First-principles data

The Cd_Na defect in Na2BaNBr (P4/mmm) (12.5% Cd) was studied in GGA-PBEsol, where its N(E) within ~0.4 eV of EF equals 0.173 states/eV per atom. Within optB88-vdW, WMo2TaN4 (P-6m2) is found to have a N(E) within ~0.4 eV of EF of 0.338 states/eV per atom. Within GGA-PBE, FeCoPd2 (Pmmm) is found to have a N(E) within ~0.4 eV of EF of 0.973 states/eV per atom, a spin polarization around the Fermi energy of -67.46 % and a largest on-site spin moment of 3.080 Bohr magnetons. Sr2FeCoO6 (Fm-3m) was studied in LDA, where its N(E) within ~0.4 eV of EF equals 0.385 states/eV per atom, its spin polarization around the Fermi energy equals -52.77 % and its largest on-site spin moment equals 2.440 Bohr magnetons. The Zn_Cu defect in RuCuAl4 (I422) (1 in 4) was studied in TPSS, where its N(E) within ~0.4 eV of EF equals 0.478 states/eV per atom. Within GGA-PBEsol, the V_S^× defect in TaPbS2 (P63/mmc) (32-atom cell) (remark: doubtful) is found to have a N(E) within ~0.4 eV of EF of 0.343 states/eV per atom. Within r²SCAN, a neutral Ti interstitial in HfTiSSe3 (P3m1) (24-atom cell) (remark: doubtful) is found to have a N(E) within ~0.4 eV of EF of 0.411 states/eV per atom. Within PW91, the V_W^× defect (site 1 of 2) in WSiC2 (P3m1) (under -0.5% of biaxial strain in the (0001) plane (on the ordered crystal's own axes), 32-atom cell) is found to have a N(E) within ~0.4 eV of EF of 0.356 states/eV per atom. The I_Se defect in selenium (Se) (Pm-3m) (1 in 64) was studied in optB88-vdW, where its N(E) within ~0.4 eV of EF equals 0.526 states/eV per atom. The Zn_Co defect (6-fold site) in YCo5 (P6/mmm) (10% Zn) was studied in r²SCAN, where its N(E) within ~0.4 eV of EF equals 0.893 states/eV per atom, its spin polarization around the Fermi energy equals -61.83 %, its net spin magnetic moment per cell equals 13.65 Bohr magnetons and its largest on-site spin moment equals 1.868 Bohr magnetons. ordered Mo0.5W0.5Co2 (F-43m) was studied in GGA-PBE, where its N(E) within ~0.4 eV of EF equals 1.557 states/eV per atom, its spin polarization around the Fermi energy equals -11.15 % and its largest on-site spin moment equals 0.355 Bohr magnetons. A neutral Nb vacancy (next to 4 As and 2 P) in TaNb3AsP3 (Pmm2) (32-atom cell) was studied in GGA-PBEsol, where its N(E) within ~0.4 eV of EF equals 0.403 states/eV per atom. The V_N^× defect (site 1 of 2) in HfWN (P31m) (27-atom cell) was studied in rSCAN, where its N(E) within ~0.4 eV of EF equals 0.388 states/eV per atom. Within GGA-PBE, TaSi3C4 (P3m1) (remark: doubtful) is found to have a N(E) within ~0.4 eV of EF of 0.227 states/eV per atom. Within GGA-PBEsol, orthorhombic platinum silicide (010) (Pnma) (3.6 Å film) (remark: doubtful) is found to have a N(E) within ~0.4 eV of EF of 0.532 states/eV per atom. Within GGA-PBEsol, V3WC4 (Pm-3m) is found to have a N(E) within ~0.4 eV of EF of 0.543 states/eV per atom. ZrSc5GaTe2 (Amm2) was studied in GGA-PBE, where its N(E) within ~0.4 eV of EF equals 0.926 states/eV per atom. Within GGA-PBE, LaIrSi3 (I4mm) is found to have a N(E) within ~0.4 eV of EF of 0.323 states/eV per atom. Within GFN1-xTB (tight binding), NbWMo2Se8 (Pmm2) is found to have a N(E) within ~0.4 eV of EF of 0.357 states/eV per atom. Ta substituting for Nb in Nb (Im-3m) (1 in 32) was studied in LDA (remark: doubtful), where its N(E) within ~0.4 eV of EF equals 1.302 states/eV per atom. The As_Si defect (next to 5 Si, 3 Ta and 2 Ti) in Ta3TiSi8 (C222) (12.5% As) was studied in LDA, where its N(E) within ~0.4 eV of EF equals 0.305 states/eV per atom. Within r²SCAN, the V_Si^× defect (next to 2 Pd, 4 Pt and 2 Si) in Pt3PdGeSi3 (Pm) (32-atom cell) is found to have a N(E) within ~0.4 eV of EF of 0.227 states/eV per atom. Within LDA, Mo2GaC MAX phase (under -0.75% of biaxial strain in the (0001) plane (on the ordered crystal's own axes)) is found to have a N(E) within ~0.4 eV of EF of 0.569 states/eV per atom. Within r²SCAN+rVV10, the V_Se^× defect (next to 3 Ta) in TaWS2Se2 (P3m1) (24-atom cell) is found to have a N(E) within ~0.4 eV of EF of 0.193 states/eV per atom. Within vdW-DF-cx, the Pd_Cu defect (site 2 of 2) in BaCu (P63/mmc) (25% Pd) (remark: doubtful: the average over energy may be far from the value at the Fermi level itself, and can even change the other way) is found to have a N(E) within ~0.4 eV of EF of 0.632 states/eV per atom. TaNb2B2 (P4/mbm) was studied in GGA-PBEsol, where its N(E) within ~0.4 eV of EF equals 0.299 states/eV per atom. The Pb_Ge defect in GeSi3C3Sn (P3m1) (1 in 4) was studied in GGA-PBE, where its N(E) within ~0.4 eV of EF equals 0.183 states/eV per atom. The N_Al^× defect in Ti2AlN MAX phase (32-atom cell) was studied in GGA-PBEsol, where its N(E) within ~0.4 eV of EF equals 0.499 states/eV per atom. Within GGA-PBEsol, the As_Si defect (next to 1 Co and 3 Ni) in Co2NiSi6 (P-3m1) (16.7% As) is found to have a N(E) within ~0.4 eV of EF of 0.280 states/eV per atom. The Sb_Mo defect in NbMoCN (R3m) (1 in 7) was studied in GGA-PBE, where its N(E) within ~0.4 eV of EF equals 0.340 states/eV per atom. Within PBE+D3(BJ), the Bi_Nb defect in 1T-niobium diselenide (11.1% Bi) (remark: doubtful: a reported test of magnetic order or of stability may not show what is said of it) is found to have a N(E) within ~0.4 eV of EF of 0.419 states/eV per atom. Within GGA-PBE, cubic perovskite SrTaO3 (Pm-3m) is found to have a N(E) within ~0.4 eV of EF of 0.235 states/eV per atom.